1. BaLaFe2O6 in P4/mmm: DFT-r2SCAN asymptotic Curie temperature -37 K
2. Ti8GeSb2 in C2/m: DFT-r2SCAN asymptotic Curie temperature -115 K
3. Ti12In3Ga in P4/mmm: DFT-r2SCAN asymptotic Curie temperature 594 K
4. Ni3CoF8 in C222: r²SCAN+U asymptotic Curie temperature -35 K, spin-wave bandwidth 35 meV
5. VCoRhGa in F-43m: DFT-r2SCAN asymptotic Curie temperature 133 K, magnon stiffness 412 meV Å², exchange stiffness coefficient 6.4 pJ/m